DFT results

a Si dangling bond (backed by three C) near the interface of nitrided SiO2 on the polar faces of 4H-SiC, 0.7 Å into the 4H-SiC from interface 1, the Si face, (0001), of 4H-SiC against nitrided SiO2, total charge +1, reaction: Si-H + H on an anion → bare Si + H2 by HSE06 (remark: one path at one site in one model; this method missed its lab check) -> energy of the initial state relative to the neutral dangling bond alone, H2 in the gas and a hole at the valence edge of 4H-SiC -2.75 eV, energy of the transition state relative to the neutral dangling bond alone, H2 in the gas and a hole at the valence edge of 4H-SiC -1.59 eV, energy of the final state relative to the neutral dangling bond alone, H2 in the gas and a hole at the valence edge of 4H-SiC -1.68 eV